DFT results

## SO3 (P21/c), +2.25% biaxial strain in the (001) plane, other dimensions held
r2SCAN+D3(BJ) results
minimum optical phonon frequency ω_min at the Γ point (imaginary modes negative): 43.69 cm⁻¹

## tetragonal Sc2GaAlN4 (P4/mmm, #123), under an applied pressure of 1.5 GPa
DFT (PBEsol) results
minimum optical phonon frequency ω_min at the Γ point (imaginary modes negative): 120.6 cm⁻¹

## tetragonal LaIrGa5 (P4/mmm, #123), at the lattice parameters of LaCoGa5
MACE-MPA-0 (machine-learned potential) results
minimum optical phonon frequency ω_min at the Γ point (imaginary modes negative): 68.39 cm⁻¹

## trigonal HfTi4VN6 (P3m1, #156)
DFT (PBEsol) results
minimum optical phonon frequency ω_min at the Γ point (imaginary modes negative): 101.1 cm⁻¹

## orthorhombic Ga4AlAs5 (Imm2, #44)
r2SCAN meta-GGA results
minimum optical phonon frequency ω_min at the Γ point (imaginary modes negative): 66.67 cm⁻¹
average κL at 300 K: 31.96 W/m-K
average lattice thermal conductivity of the isotopically pure crystal at 300 K: 32.49 W/m-K

## monoclinic Ti3MoAl4 (C2, #5)
MACE-MPA-0 (machine-learned potential) results
minimum optical phonon frequency ω_min at the Γ point (imaginary modes negative): 70.73 cm⁻¹

## orthorhombic V3WSi2 (Fmm2, #42)
HSE06 hybrid DFT results
minimum optical phonon frequency ω_min at the Γ point (imaginary modes negative): 130.3 cm⁻¹

## trigonal YSi2Ge2 (P-3m1, #164)
MACE-MPA-0 (machine-learned potential) results
minimum optical phonon frequency ω_min at the Γ point (imaginary modes negative): 74.50 cm⁻¹